Calculated properties

- Pd4Au3In2 [C2/m], neutral Au vacancy (next to 3 Au, 3 In and 6 Pd), 36-atom cell: HISS density of states within about 0.4 eV of the Fermi level 0.268 states/eV per atom
- Nb8Ir [Fmmm]: r²SCAN volume 17.4 Å³ per atom
- MgScS2 [R-3m], (11-20) surface, 5.4 Å film: WC work function 2.93 eV
- Ba2PI(11-20) surface [#166], t_film = 7.0 Å: GGA-PBEsol ionization potential 2.94 eV
- rock-salt InAs, Mn(In) center, sublattice concentration 1/16: r²SCAN (remark: doubtful) net spin moment of the cell 2.449 μB
- scheelite-type ScVO4, Se(V) center, sublattice concentration 1/8: PBEsol+U net spin moment of the cell 1 μB, largest spin moment on one atom 0.952 μB
- FeCoPdNi [P4mm], (110) surface, 3.6 Å film: r²SCAN work function 4.69 eV
- MgHf4Zr5 [#123]: HSE density of states within about 0.2 eV of the Fermi level 0.957 states/eV per atom
- RuIrCu3Al5 [#8]: r²SCAN mean distance from Ir to its 12 nearest neighbours 2.657 Å, mean distance from Ru to its 12 nearest neighbours 2.647 Å
- KOsOCl4 [C2/m], sheet, 2 layers: vdW-DF2 density of states within about 0.2 eV of the Fermi level 1.018 states/eV per atom
- HfTiSe4 [Imma], neutral Se interstitial, 24-atom cell: GGA-PBEsol (remark: doubtful: the moment doesn't fit the electron count, so bands are partly filled on this k-mesh) net spin moment of the cell 1.444 μB, largest spin moment on one atom 0.478 μB
- Y3ScIn4N8 [Cm], neutral O interstitial, 32-atom cell, from the pure elements: r²SCAN formation energy 0.00 eV